Computed values

DD-r²SCAN + one-dimensional multiphonon theory with HSE06 coupling gives titanium-site nickel (Ni_Ti) in rutile titanium dioxide (net spin moment: 1 μB for charge -1, 2 μB for charge -2) (remark: depends on the cell's size; the host also self-traps holes; other routes probably dominate; such values missed their lab check badly, and real capture can be far faster) a σ_p (direct multiphonon, 300 K, q = -2) of 2.3e-18 cm².
HSE06 + one-dimensional multiphonon theory gives aluminum-site rhenium (Re_Al) in aluminum nitride (AlN) (spin-polarized, total moment 4 μB at charge state 0 and 5 μB at charge state -1, not the lowest-energy structure but a metastable one at charge state 0) (remark: such values missed their lab check badly, and real capture can be far faster) an electron capture cross section by direct multiphonon emission at 300 K for the defect in charge state 0 of 6.7e-16 cm², an electron capture cross section by direct multiphonon emission at 150 K for the defect in charge state 0 of 4e-16 cm², an electron capture cross section by direct multiphonon emission at 450 K for the defect in charge state 0 of 1.1e-15 cm², a direct multiphonon electron capture coefficient at 300 K for the defect in charge state 0 of 1.4e-08 cm³/s and an activation energy of the electron capture cross-section near 300 K, charge state 0 of 0.03 eV.
r²SCAN + one-dimensional multiphonon theory with HSE06 coupling gives a nitrogen self-interstitial complexed with hydrogen in an interstitial position (Nᵢ–Hᵢ) in gallium nitride (GaN) (net spin moment: 1 μB for charge +1, 0 μB for charge 0) (remark: other routes probably dominate; depends on where the coupling is taken; such values missed their lab check badly, and real capture can be far faster) an electron capture cross section by direct multiphonon emission at 300 K for the defect in charge state +1 of 1.5e-15 cm².
DD-r²SCAN + one-dimensional multiphonon theory with HSE06 coupling predicts that silicon-site iridium (Ir_Si) in 3C-silicon carbide (space group F4̄3m) (net spin moment: 0 μB for charge +1, 1 μB for charge 0) (remark: from an extrapolated curve; near or past the s-wave limit, so it only shows fast capture; such values missed their lab check badly, and real capture can be far faster) has an electron capture cross section by direct multiphonon emission at 300 K for the defect in charge state +1 of 6e-14 cm².
HISS + one-dimensional multiphonon theory with HSE06 coupling predicts that Ni on Mg's site in MgO (space group Fm-3m) (net spin 0 μB at charge +2 and 1 μB at charge +1) (remark: a lower electronic state was found; other routes probably dominate; depends on where the coupling is taken; such values missed their lab check badly, and real capture can be far faster) has a σ_p (direct multiphonon, 300 K, q = +1) of 6.3e-23 cm².
HISS + one-dimensional multiphonon theory with HSE06 coupling predicts that an oxygen self-interstitial complexed with hydrogen in an interstitial position (Oᵢ–Hᵢ) in monoclinic gallium(III) oxide (net spin moment: 1 μB for charge +2, 0 μB for charge +1) (remark: the pair isn't bound at some charges; other routes probably dominate; such values missed their lab check badly, and real capture can be far faster) has an electron capture cross section by direct multiphonon emission at 300 K for the defect in charge state +2 of 6.1e-22 cm².
r²SCAN + one-dimensional multiphonon theory with HSE06 coupling gives aluminum-site nickel (Ni_Al) in alpha-aluminum oxide (space group R3̄c) (net spin moment: 2 μB for charge -1, 1 μB for charge -2) (remark: from an extrapolated curve; other routes probably dominate; depends on where the coupling is taken; such values missed their lab check badly, and real capture can be far faster) an electron capture cross section by direct multiphonon emission at 300 K for the defect in charge state -1 of 5.1e-20 cm².
HSE06 + one-dimensional multiphonon theory gives a missing lanthanum atom (v_La) in rhombohedral LAO (net spin moment: 4 μB for charge +1, 3 μB for charge 0) (remark: the spin is unsure; a real capture probably passes through an excited state; from an extrapolated curve; such values missed their lab check badly, and real capture can be far faster) a σ_p (direct multiphonon, 300 K, q = 0) of 1e-16 cm², a σ_p (direct multiphonon, 150 K, q = 0) of 2.6e-17 cm², a σ_p (direct multiphonon, 450 K, q = 0) of 2.1e-16 cm², a hole capture coefficient C_p at 300 K by direct multiphonon capture, initial charge state 0 of 7.4e-10 cm³/s and an apparent activation energy E_σ for hole capture at charge 0, from the cross-section near 300 K of 0.05 eV.
HISS + one-dimensional multiphonon theory with HSE06 coupling gives Pb on Zn's site in zinc-blende ZnSe (space group F-43m) (net spin 0 μB at charge +2 and 1 μB at charge +1) (remark: other routes probably dominate; such values missed their lab check badly, and real capture can be far faster) a σ_p (direct multiphonon, 300 K, q = +1) of 5.5e-21 cm².
DD-r²SCAN + one-dimensional multiphonon theory with HSE06 coupling predicts that zirconium-site platinum (Pt_Zr) in monoclinic zirconium dioxide (space group P2₁/c) (spin-polarized, total moment 1 μB at charge state -3 and 0 μB at charge state -4, not the lowest-energy structure but a metastable one at charge state -4) (remark: one charge is never the lowest (negative U); it has rearranged away from the named sites; a lower electronic state was found; the repulsion is overstated; such values missed their lab check badly, and real capture can be far faster) has an electron capture cross section by direct multiphonon emission at 300 K for the defect in charge state -3 of 3.2e-21 cm².
HISS + one-dimensional multiphonon theory with HSE06 coupling gives silicon-site carbon complexed with silicon-site aluminum (C_Si–Al_Si) in β-silicon nitride (space group P6₃/m) (net spin moment: 0 μB for charge -1, 1 μB for charge -2) (remark: the pair isn't bound at some charges; such values missed their lab check badly, and real capture can be far faster) an electron capture cross section by direct multiphonon emission at 300 K for the defect in charge state -1 of 5.2e-20 cm².
HSE06 + one-dimensional multiphonon theory gives gallium-site palladium (Pd_Ga) in gallium phosphide (GaP) (net spin moment: 1 μB for charge -2, 0 μB for charge -3) (remark: such values missed their lab check badly, and real capture can be far faster) an electron capture cross section by direct multiphonon emission at 300 K for the defect in charge state -2 of 1.7e-18 cm², an electron capture cross section by direct multiphonon emission at 150 K for the defect in charge state -2 of 1.9e-19 cm², an electron capture cross section by direct multiphonon emission at 450 K for the defect in charge state -2 of 4.2e-18 cm², a direct multiphonon electron capture coefficient at 300 K for the defect in charge state -2 of 3.2e-11 cm³/s and an activation energy of the electron capture cross-section near 300 K, charge state -2 of 0.07 eV.
HSE06 + one-dimensional multiphonon theory predicts that tungsten-site rhenium (Re_W) in 2H-tungsten diselenide (net spin moment: 1 μB for charge 0, 0 μB for charge -1) (remark: such values missed their lab check badly, and real capture can be far faster) has an electron capture cross section by direct multiphonon emission at 300 K for the defect in charge state 0 of 3.2e-15 cm², an electron capture cross section by direct multiphonon emission at 150 K for the defect in charge state 0 of 2.2e-15 cm², an electron capture cross section by direct multiphonon emission at 450 K for the defect in charge state 0 of 3.1e-15 cm², a direct multiphonon electron capture coefficient at 300 K for the defect in charge state 0 of 5.6e-08 cm³/s and an activation energy of the electron capture cross-section near 300 K, charge state 0 of 0.00 eV.
DD-r²SCAN + one-dimensional multiphonon theory with HSE06 coupling predicts that a missing oxygen atom complexed with hafnium-site gallium (v_O–Ga_Hf) in ordered Hf₀.₅Zr₀.₅O₂ (space group Pc) (O site, CN = 2 Hf + 1 Zr, ⟨d⟩ = 2.11 Å, M = 1 μB (q = 0) and 0 μB (q = -1)) (remark: one charge is never the lowest (negative U); one vibration describes it poorly; such values missed their lab check badly, and real capture can be far faster) has an electron capture cross section by direct multiphonon emission at 300 K for the defect in charge state 0 of 2.1e-18 cm².
DD-r²SCAN + one-dimensional multiphonon theory with HSE06 coupling gives a missing fluorine atom (v_F) in calcium fluoride (CaF₂) (space group Fm3̄m) (net spin moment: 1 μB for charge 0, 0 μB for charge -1) (remark: near or past the s-wave limit, so it only shows fast capture; such values missed their lab check badly, and real capture can be far faster) an electron capture cross section by direct multiphonon emission at 300 K for the defect in charge state 0 of 5.3e-14 cm².
HISS + one-dimensional multiphonon theory with HSE06 coupling gives a missing oxygen atom complexed with oxygen-site nitrogen (v_O–N_O) in baddeleyite-type hafnia (O sites with 3 Hf ligands, mean bond length 2.08 Å, and 3 Hf ligands, mean bond length 2.08 Å, net spin moment 1 μB when the charge is +2 and 0 μB when it is +1, metastable geometry at charge +1) (remark: one charge is never the lowest (negative U); the host also self-traps holes; such values missed their lab check badly, and real capture can be far faster) a σ_p (direct multiphonon, 300 K, q = +1) of 1.4e-20 cm².
r²SCAN + one-dimensional multiphonon theory with HSE06 coupling gives Mg on Sc's site in cubic Sc2O3 (space group Ia-3) (on the Sc site with 6 O neighbours at a mean 2.12 Å, net spin 1 μB at charge 0 and 0 μB at charge -1, in a metastable form at charge -1) (remark: the same atoms are lower as another defect; from an extrapolated curve; near or past the s-wave limit, so it only shows fast capture; such values missed their lab check badly, and real capture can be far faster) a σ_p (direct multiphonon, 300 K, q = -1) of 5e-15 cm².
r²SCAN + one-dimensional multiphonon theory with HSE06 coupling gives hydrogen in an interstitial position (Hᵢ) in zinc telluride (ZnTe) (net spin moment: 1 μB for charge 0, 0 μB for charge -1) (remark: one charge is never the lowest (negative U); one vibration describes it poorly; the carrier changes its orbital on the way; from an extrapolated curve; other routes probably dominate; such values missed their lab check badly, and real capture can be far faster) a σ_p (direct multiphonon, 300 K, q = -1) of 5.8e-18 cm².
HISS + one-dimensional multiphonon theory with HSE06 coupling gives boron-site titanium (Ti_B) in c-boron nitride (net spin moment: 1 μB for charge 0, 2 μB for charge -1) (remark: such values missed their lab check badly, and real capture can be far faster) an electron capture cross section by direct multiphonon emission at 300 K for the defect in charge state 0 of 6.8e-18 cm².
DD-r²SCAN + one-dimensional multiphonon theory with HSE06 coupling gives Li on Zn's site next to interstitial F in InGaZnO4 (space group P2/m) (with its cations ordered, net spin 4 μB at charge +2 and 3 μB at charge +1) (remark: the same atoms are lower as another defect; from an extrapolated curve; other routes probably dominate; such values missed their lab check badly, and real capture can be far faster) an electron capture cross section by direct multiphonon emission at 300 K for the defect in charge state +2 of 1.6e-22 cm².
r²SCAN + one-dimensional multiphonon theory with HSE06 coupling predicts that Bi on Si's site next to C on Si's site in diamond cubic Si (space group Fd-3m) (net spin 0 μB at charge +1 and 1 μB at charge 0) (remark: from an extrapolated curve; depends on where the coupling is taken; such values missed their lab check badly, and real capture can be far faster) has a σ_p (direct multiphonon, 300 K, q = 0) of 3.1e-17 cm².
HSE06 + one-dimensional multiphonon theory predicts that hydrogen in an interstitial position complexed with silicon-site gallium (Hᵢ–Ga_Si) in zincblende Si₀.₅Ge₀.₅ (chemically ordered alloy, total spin moment of 1 μ_B in the -1 charge state and 0 μ_B in the -2 charge state, with the -1 state in a metastable geometry) (remark: one charge is never the lowest (negative U); the pair isn't bound at some charges; depends on the cell's size; other routes probably dominate; such values missed their lab check badly, and real capture can be far faster) has an electron capture cross section by direct multiphonon emission at 300 K for the defect in charge state -1 of 2e-21 cm², an electron capture cross section by direct multiphonon emission at 150 K for the defect in charge state -1 of 1.7e-24 cm², an electron capture cross section by direct multiphonon emission at 450 K for the defect in charge state -1 of 7.6e-20 cm², a direct multiphonon electron capture coefficient at 300 K for the defect in charge state -1 of 4.1e-14 cm³/s and an activation energy of the electron capture cross-section near 300 K, charge state -1 of 0.25 eV.
r²SCAN + one-dimensional multiphonon theory with HSE06 coupling gives hydrogen in an interstitial position complexed with oxygen-site nitrogen (Hᵢ–N_O) in zinc oxide (ZnO) (net spin moment: 1 μB for charge +3, 0 μB for charge +2) (remark: one charge is never the lowest (negative U); the pair isn't bound at some charges; one charge would lose its carrier to a band; from an extrapolated curve; other routes probably dominate; such values missed their lab check badly, and real capture can be far faster) an electron capture cross section by direct multiphonon emission at 300 K for the defect in charge state +3 of 3.6e-18 cm².
HISS + one-dimensional multiphonon theory with HSE06 coupling predicts that Y on Ge's site in rutile GeO2 (space group P42/mnm) (net spin 2 μB at charge +1 and 1 μB at charge 0) (remark: such values missed their lab check badly, and real capture can be far faster) has a σ_p (direct multiphonon, 300 K, q = 0) of 1.2e-15 cm².
DD-r²SCAN + one-dimensional multiphonon theory with HSE06 coupling gives silicon-site phosphorus complexed with silicon-site phosphorus (P_Si–P_Si) in α-quartz silica (space group P3₂21) (spin-polarized, total moment 1 μB at charge state -1 and 0 μB at charge state -2, not the lowest-energy structure but a metastable one at charge state -2) (remark: one charge is never the lowest (negative U); it has rearranged away from the named sites; one vibration describes it poorly; the repulsion is overstated; depends on where the coupling is taken; such values missed their lab check badly, and real capture can be far faster) an electron capture cross section by direct multiphonon emission at 300 K for the defect in charge state -1 of 1.4e-22 cm².
r²SCAN + one-dimensional multiphonon theory with HSE06 coupling gives hydrogen in an interstitial position (Hᵢ) in copper(I) oxide (Cu₂O) (space group Pn3̄m) (spin-polarized, total moment 0 μB at charge state +1 and 1 μB at charge state 0, not the lowest-energy structure but a metastable one at charge state +1) (remark: other routes probably dominate; depends on where the coupling is taken; such values missed their lab check badly, and real capture can be far faster) a σ_p (direct multiphonon, 300 K, q = 0) of 1.6e-17 cm².
HSE06 + one-dimensional multiphonon theory gives a palladium substitutional (Pd_Ge) in germanium (Ge) (net spin moment: 0 μB for charge 0, 1 μB for charge -1) (remark: the spin is unsure; the carrier changes its orbital on the way; from an extrapolated curve; other routes probably dominate; such values missed their lab check badly, and real capture can be far faster) an electron capture cross section by direct multiphonon emission at 300 K for the defect in charge state 0 of 3.9e-19 cm², an electron capture cross section by direct multiphonon emission at 150 K for the defect in charge state 0 of 2.1e-21 cm², an electron capture cross section by direct multiphonon emission at 450 K for the defect in charge state 0 of 3.7e-18 cm², a direct multiphonon electron capture coefficient at 300 K for the defect in charge state 0 of 9.8e-12 cm³/s and an activation energy of the electron capture cross-section near 300 K, charge state 0 of 0.17 eV.
HISS + one-dimensional multiphonon theory with HSE06 coupling predicts that lanthanum-site chromium (Cr_La) in A-type lanthana (net spin moment: 1 μB for charge +4, 0 μB for charge +3) (remark: an unsure charge correction; the host also self-traps holes; the repulsion is overstated; such values missed their lab check badly, and real capture can be far faster) has a σ_p (direct multiphonon, 300 K, q = +3) of 5.6e-20 cm².
HSE06 + one-dimensional multiphonon theory gives hydrogen in an interstitial position (Hᵢ) in aluminum arsenide (AlAs) (net spin moment: 1 μB for charge 0, 0 μB for charge -1) (remark: one charge is never the lowest (negative U); from an extrapolated curve; such values missed their lab check badly, and real capture can be far faster) an electron capture cross section by direct multiphonon emission at 300 K for the defect in charge state 0 of 4.5e-16 cm², an electron capture cross section by direct multiphonon emission at 150 K for the defect in charge state 0 of 4.4e-17 cm², an electron capture cross section by direct multiphonon emission at 450 K for the defect in charge state 0 of 1.3e-15 cm², a direct multiphonon electron capture coefficient at 300 K for the defect in charge state 0 of 8.9e-09 cm³/s and an activation energy of the electron capture cross-section near 300 K, charge state 0 of 0.08 eV.
r²SCAN + one-dimensional multiphonon theory with HSE06 coupling predicts that a titanium substitutional (Ti_C) in carbon (C) (space group Fd3̄m) (net spin moment: 0 μB for charge 0, 1 μB for charge -1) (remark: the carrier changes its orbital on the way; from an extrapolated curve; depends on where the coupling is taken; such values missed their lab check badly, and real capture can be far faster) has an electron capture cross section by direct multiphonon emission at 300 K for the defect in charge state 0 of 1.8e-14 cm².
HSE06 + one-dimensional multiphonon theory gives a sulfur-on-zinc antisite defect (S_Zn) in zincblende zinc sulphide (space group F4̄3m) (net spin moment: 1 μB for charge +1, 0 μB for charge 0) (remark: the carrier changes its orbital on the way; from an extrapolated curve; such values missed their lab check badly, and real capture can be far faster) a σ_p (direct multiphonon, 300 K, q = 0) of 1.1e-14 cm², a σ_p (direct multiphonon, 150 K, q = 0) of 1.7e-14 cm², a σ_p (direct multiphonon, 450 K, q = 0) of 7.8e-15 cm², a hole capture coefficient C_p at 300 K by direct multiphonon capture, initial charge state 0 of 1.2e-07 cm³/s and an apparent activation energy E_σ for hole capture at charge 0, from the cross-section near 300 K of -0.02 eV.
HSE06 + one-dimensional multiphonon theory predicts that tin-site gallium (Ga_Sn) in tetragonal rutile tin dioxide (net spin moment: 1 μB for charge 0, 0 μB for charge -1) (remark: the carrier changes its orbital on the way; other routes probably dominate; such values missed their lab check badly, and real capture can be far faster) has an electron capture cross section by direct multiphonon emission at 300 K for the defect in charge state 0 of 1.5e-21 cm², an electron capture cross section by direct multiphonon emission at 150 K for the defect in charge state 0 of 4.2e-22 cm², an electron capture cross section by direct multiphonon emission at 450 K for the defect in charge state 0 of 3.7e-21 cm², a direct multiphonon electron capture coefficient at 300 K for the defect in charge state 0 of 3.7e-14 cm³/s and an activation energy of the electron capture cross-section near 300 K, charge state 0 of 0.06 eV.